Simulation summary

Within r²SCAN+rVV10, Cr$_2$SeSBr$_2$ (Pmm2) is found to have an average Bader charge of Cr of 1.38 e, an average Bader charge of Se of -0.77 e, an average Bader charge of S of -0.93 e and an average Bader charge of Br of -0.53 e.